We ran SevenNet-0 (machine-learned potential) on Nb4C3Si (P63/mmc) (-1% uniaxial strain along [0001]) and found that its energy relative to the unstrained cell is 0.679 meV/atom and its uniaxial stress, positive in tension is -1.741 GPa.
We ran PBE on 19H-carborundum (ε_biax = +3% in the (0001) plane) and found that its energy relative to the unstrained cell is 31.38 meV/atom and its mean in-plane stress, positive in tension is 15.29 GPa.
When rock-salt ScN (Fm-3m) (-1% biaxial strain in the (001) plane) is calculated with PBEsol, the energy relative to the unstrained cell is 3.441 meV/atom and the mean in-plane stress, positive in tension is -5.075 GPa.
We ran PBEsol on anatase-type zirconium(IV) oxide (+3% strain along [001], no Poisson relaxation) and found that its energy relative to the unstrained cell is 8.011 meV/atom and its uniaxial stress, positive in tension is 6.340 GPa.
When rhombohedral Sb2Se2Te (R-3m, #166) (ε_biax = +2% in the (0001) plane) is calculated with PBE+D3(BJ), the energy relative to the unstrained cell is 5.397 meV/atom and the mean in-plane stress, positive in tension is 1.533 GPa.
When ScAlB2N4 (Pm) (-1% uniaxial strain along [001]) is calculated with SevenNet-0 (machine-learned potential), the energy relative to the unstrained cell is 0.763 meV/atom and the uniaxial stress, positive in tension is -2.828 GPa.
We ran HSE06 on tetragonal SrCaPbTiO6 (I-4, #82) (ε_biax = -0.75% in the (001) plane) (remark: doubtful: it includes the strain energy of another functional's geometry) and found that its energy relative to the unstrained cell is 1.597 meV/atom.
We ran rigid-ion Morse (force field) on orthorhombic Ba2ZrTiO6 (Pmm2, #25) (-2.25% biaxial strain parallel to (001), zero out-of-plane strain) (remark: doubtful) and found that its energy relative to the unstrained cell is 19.76 meV/atom and its mean in-plane stress, positive in tension is -10.86 GPa.
When orthorhombic silicon(IV) oxide (Pna21, #33) (uniaxial strain ε = -1.5% along [001]) is calculated with PBE, the energy relative to the unstrained cell is 0.786 meV/atom and the uniaxial stress, positive in tension is -1.000 GPa.
We ran PET-MAD-S 1.6 (machine-learned potential) on GaAl (P-3m1) (+3.6% biaxial strain in the (0001) plane) and found that its energy relative to the unstrained cell is 8.779 meV/atom and its mean in-plane stress, positive in tension is 2.165 GPa.
When monoclinic Sn2Ge2Se3Te (Pm, #6) (ε_biax = +0.75% in the (001) plane) is calculated with rev-vdW-DF2, the energy relative to the unstrained cell is 0.518 meV/atom and the mean in-plane stress, positive in tension is 0.543 GPa.
When orthorhombic disilver sulfide (Cmcm, #63) (ε_biax = +2.4% in the (100) plane) is calculated with PBEsol, the energy relative to the unstrained cell is 0.648 meV/atom and the mean in-plane stress, positive in tension is 0.275 GPa.
When orthorhombic Mn2SSe (C222, #21) ([001], [100] shear strain component = +1.12%) is calculated with SevenNet-l3i5 (machine-learned potential) (remark: doubtful), the energy relative to the unstrained cell is 0.127 meV/atom and the shear stress is 0.149 GPa.
When YSc2N3 (P-3m1) (+2% biaxial strain in the (10-10) plane) is calculated with CHGNet 0.3.0 (machine-learned potential), the energy relative to the unstrained cell is 8.051 meV/atom and the mean in-plane stress, positive in tension is 5.176 GPa.
We ran MACE-MPA-0 (machine-learned potential) on tetragonal Cr3P (I-4, #82) (ε_biax = +0.5% in the (001) plane) (remark: doubtful) and found that its energy relative to the unstrained cell is 0.655 meV/atom and its mean in-plane stress, positive in tension is 1.849 GPa.
When monoclinic CoNiSi4 (C2/m, #12) (uniaxial strain ε = -1.5% along [001]) is calculated with PET-MAD-S 1.6 (machine-learned potential), the energy relative to the unstrained cell is 2.091 meV/atom and the uniaxial stress, positive in tension is -3.470 GPa.
When 2H-aluminum monophosphide (uniaxial strain ε = +2% along [1-100]) is calculated with PBE, the energy relative to the unstrained cell is 3.210 meV/atom and the uniaxial stress, positive in tension is 2.476 GPa.
When hexagonal Mn6IrPd (P-6m2, #187) (uniaxial strain ε = +0.8% along [0001]) is calculated with PET-OMAD-S (machine-learned potential), the energy relative to the unstrained cell is 0.906 meV/atom and the uniaxial stress, positive in tension is 3.231 GPa.
We ran r2SCAN on LiLaV2O7 (I-4m2) (+2% uniaxial strain along [110]) and found that its energy relative to the unstrained cell is 3.106 meV/atom and its uniaxial stress, positive in tension is 4.048 GPa.
We ran PBE on a 2D sheet of stannic sulfide (uniaxial Δa/a_0 = +4%, with a the shortest lattice vector) and found that its energy relative to the unstrained cell is 11.43 meV/atom and its uniaxial stress, positive in tension is 2.195 N/m.
When orthorhombic GeSi3O8 (Cmmm, #65) (-2.25% strain along [010], no Poisson relaxation) is calculated with PET-OMat-S (machine-learned potential), the energy relative to the unstrained cell is 7.441 meV/atom and the uniaxial stress, positive in tension is -12.92 GPa.
When HfMoN2 (P-6m2) (+2% biaxial strain in the (0001) plane, other dimensions held) is calculated with PET-MAD-S 1.6 (machine-learned potential), the energy relative to the unstrained cell is 15.30 meV/atom and the mean in-plane stress, positive in tension is 11.39 GPa.
When rhombohedral InAlTe2 (R-3m, #166) (+2.4% strain along [11-20], no Poisson relaxation) is calculated with PET-MAD-S 1.6 (machine-learned potential), the energy relative to the unstrained cell is 3.732 meV/atom and the uniaxial stress, positive in tension is 1.694 GPa.
We ran PET-OMAD-S (machine-learned potential) on a 2D sheet of MoSSe (in-plane ε_xx = ε_yy = +1.2%) and found that its energy relative to the unstrained cell is 3.994 meV/atom and its mean in-plane stress, positive in tension is 1.780 N/m.